First-principles data

BN in F-43m, C on B's site next to a vacancy of N, charge +1, spin 1/2, about C3v symmetry, nucleus: B with 4 N at 1.55 to 1.58 Å, 2.46 Å from the atom with the most spin, mean of 3 alike by hybrid DFT (HSE06) (remark: in a test radical the isotropic part was over 25% off the all-electron value) => isotropic ¹¹B hyperfine coupling constant 17.2 MHz, dipolar hyperfine coupling T of ¹¹B (A∥ = a$_{iso}$ + 2T) 2.33 MHz